Calculated properties

formula & symmetry & case & method & remark & result \\
\hline
Al8 Ni1 & I4/mmm & - & r²SCAN & - & density of states within about 0.4 eV of the Fermi level 0.411 states/eV per atom \\
In1 Sb1 & Cmcm & Co_In defect (site 1 of 2), Co doping level: 8.33% & HSE06 & - & density of states within about 0.4 eV of the Fermi level 0.357 states/eV per atom \\
Bi1 Pt4 Sb3 Se4 & Cm & - & BEEF-vdW & doubtful: the average over energy may be far from the value at the Fermi level itself, and can even change the other way & density of states within about 0.4 eV of the Fermi level 0.435 states/eV per atom \\
Cu2 Pt2 Y1 & I4/mmm & - & vdW-DF-C09 & - & density of states within about 0.4 eV of the Fermi level 0.348 states/eV per atom \\
Ag1 Cu4 Gd1 & F4̄3m & - & WC & - & density of states within about 0.4 eV of the Fermi level 0.503 states/eV per atom; spin polarisation near the Fermi level -11.43 %; largest spin moment on one atom 6.969 μB \\
Al1 Cu1 Mg2 & P4mm & Ca_Mg defect (next to 1 Al, 4 Cu and 8 Mg), substituted fraction x = 1/16 & PBEsol & - & density of states within about 0.4 eV of the Fermi level 0.359 states/eV per atom \\
In2 Pd2 Rh1 Sn1 Y3 & Cm & neutral V_Y defect (site 2 of 2), supercell of 27 atoms & HSE06 & - & density of states within about 0.4 eV of the Fermi level 0.524 states/eV per atom \\
TiCoGe & P31m & Mg substituting for Co, 1 in 9 & HSE06 & doubtful: it relaxed to a cell whose proportions differ from the given one's by over 8% & density of states within about 0.4 eV of the Fermi level 0.322 states/eV per atom; spin polarisation near the Fermi level 59.48 %; net spin moment of the cell 14.05 μB; largest spin moment on one atom 1.750 μB \\
Ti4TaV3C4 & R3m & Zr substituting for Ti (site 2 of 2), 1 in 8 & r²SCAN & - & density of states within about 0.4 eV of the Fermi level 0.739 states/eV per atom \\
In4 Pd5 Pt4 & P1̄ & - & r2SCAN-L & - & density of states within about 0.4 eV of the Fermi level 0.419 states/eV per atom \\
Cu8 La3 Zn1 & P3m1 & neutral Zn_Cu defect (next to 6 Cu, 5 La and 1 Zn), supercell of 36 atoms & EV93 & - & density of states within about 0.4 eV of the Fermi level 0.574 states/eV per atom \\
S9 Ta1 Te1 W4 & R3m & - & rev-vdW-DF2 & - & density of states within about 0.4 eV of the Fermi level 0.163 states/eV per atom \\
Hf2Se3Te & C2/m & Bi substituting for Te, 1 in 4 & r²SCAN & - & density of states within about 0.4 eV of the Fermi level 0.181 states/eV per atom \\
Ni3 Pt1 Si4 Zr2 & P4̄m2 & neutral Si_Pt defect, supercell of 40 atoms & HSE06 & - & density of states within about 0.4 eV of the Fermi level 0.300 states/eV per atom \\
La5 Sn1 Zn2 & I4/mcm & neutral V_La defect (14-fold site), supercell of 32 atoms & r²SCAN & - & density of states within about 0.4 eV of the Fermi level 1.146 states/eV per atom \\
Si2 W1 Zr2 & P4/mbm & neutral V_Zr defect, supercell of 30 atoms & HISS & - & density of states within about 0.4 eV of the Fermi level 0.316 states/eV per atom \\
La3Al2O7 & I4/mmm & - & BEEF-vdW & - & density of states within about 0.4 eV of the Fermi level 0.528 states/eV per atom \\
Ir1 N1 Zr3 & Cmcm & neutral V_Ir defect, supercell of 30 atoms & PBEsol & - & density of states within about 0.4 eV of the Fermi level 0.681 states/eV per atom \\
Ag1 Cu1 Ge1 Te4 Zn1 & I4̄ & Cd_Zn defect, substituted fraction x = 1/5 & vdW-DF2 & - & density of states within about 0.4 eV of the Fermi level 0.203 states/eV per atom \\
NbW4S8Se2 & Cm & - & r²SCAN & - & density of states within about 0.4 eV of the Fermi level 0.241 states/eV per atom \\
Ca4 N1 Pd2 & I4/mmm & P_N defect, substituted fraction x = 1/5 & HSE12s & - & density of states within about 0.4 eV of the Fermi level 0.393 states/eV per atom \\
Ag1 Mg4 Pt2 & R3̄m & neutral V_Ag defect, supercell of 28 atoms & HSE06 & - & density of states within about 0.4 eV of the Fermi level 0.286 states/eV per atom \\
Cu4 In2 Mg1 Ti1 & P4/mmm & Pt_Cu defect, substituted fraction x = 1/16 & PBEsol & - & density of states within about 0.4 eV of the Fermi level 0.355 states/eV per atom \\
MnFePt2Ni4 & Pmm2 & neutral Ni vacancy (site 4 of 4), 32-atom cell & r²SCAN & - & density of states within about 0.4 eV of the Fermi level 0.553 states/eV per atom; spin polarisation near the Fermi level -37.53 %; net spin moment of the cell 41.88 μB; largest spin moment on one atom 3.914 μB \\
Mg3 Sn3 Ta1 Zn3 Zr2 & P1̄ & - & LDA & - & density of states within about 0.4 eV of the Fermi level 0.449 states/eV per atom \\
Sc1 Se2 Y1 & P3̄m1 & - & r2SCAN+SOC & - & density of states within about 0.4 eV of the Fermi level 0.599 states/eV per atom \\
As3 Au1 Ni4 Y2 & P4̄m2 & neutral V_Y defect, supercell of 30 atoms & LDA & - & density of states within about 0.4 eV of the Fermi level 0.638 states/eV per atom \\
Ca1 Cu3 S3 & R3̄ & Ba_Ca defect, substituted fraction x = 1/8 & PBEsol & - & density of states within about 0.4 eV of the Fermi level 0.626 states/eV per atom \\
Mo1 Nb2 Re1 S8 & Imm2 & - & HSE06+D3(BJ) & - & density of states within about 0.4 eV of the Fermi level 0.350 states/eV per atom \\
Ca2 Cu4 Ga1 Si3 & P4̄m2 & neutral V_Si defect (4-fold site), supercell of 30 atoms & HISS & - & density of states within about 0.4 eV of the Fermi level 0.335 states/eV per atom \\
Co1 O6 Se1 Sr1 & P312 & - & r²SCAN & doubtful: the run may have ended in a false, metastable or unconverged electronic or spin state & density of states within about 0.4 eV of the Fermi level 0.313 states/eV per atom; spin polarisation near the Fermi level -95.01 % \\
Ag1 Au5 Si1 & P4/mmm & neutral V_Si defect, supercell of 28 atoms & TM & - & density of states within about 0.4 eV of the Fermi level 0.294 states/eV per atom \\